First-principles data

[r²SCAN+rVV10] Pd(111)/wz-ZnO(0001)/Pd(111) heterostructure under short-circuit conditions, ferroelectric: 8 cation layers, single domain, electrodes: FCC Pd strained to the ferroelectric, interfaces: abrupt (remark: not checked against measurements; a band edge is near the Fermi level in r2SCAN+rVV10, so carriers may spill into the film): out-of-plane zero-field polarization of the structure in the film's middle (counted from the layered hexagonal structure) = 85.6 μC/cm²
[transition-state theory on r²SCAN+rVV10] amorphous SiO2 structure of typical density obtained via bond-switching moves, reaction Si-O + HF → Si-F + H-O of one molecule with one Si-O bond, one bond selected for low ETS, r = 1.62 Å, CN(attacked Si) = 4 O, CN(leaving O) = 2 Si, θ(Si–O–Si) = 122° (remark: not checked against measurements; the glass is a bond-switching model; the attacked bond doesn't fully break; no tunnelling or back reaction): log10 of the prefactor in s⁻¹ (including the zero-point term, 25 °C) = 13.5, log10 of the rate constant in s⁻¹ (once the molecule is beside the bond, 400 °C) = 8.0, log10 of the rate per bond in s⁻¹ (in equilibrium with the gas at 1 bar, 400 °C) = 4.8, log10 of the prefactor in s⁻¹ (including the zero-point term, 400 °C) = 12.6, log10 of the rate constant in s⁻¹ (once the molecule is beside the bond, 900 °C) = 9.7, log10 of the rate per bond in s⁻¹ (in equilibrium with the gas at 1 bar, 900 °C) = 5.2